Calculated properties

We ran PBEsol on HSE06 geometries on N(O)-Sc(Hf) in ferroelectric orthorhombic hafnium oxide (charge +1, spin 1/2, on the O site with 3 Hf at a mean 2.10 Å, about C1 symmetry, nucleus: Hf with 6 O at 2.04 to 2.21 Å and 1 N at 2.19 Å, 2.19 Å from the atom with the most spin) (remark: the electron may be partly the host's own; the isotropic part lacks core polarization) and found that its isotropic hyperfine coupling constant of ¹⁷⁷Hf is -13.3 MHz and its ¹⁷⁷Hf dipolar HFC A_dip (A∥ = A_iso + 2A_dip) is -0.17 MHz.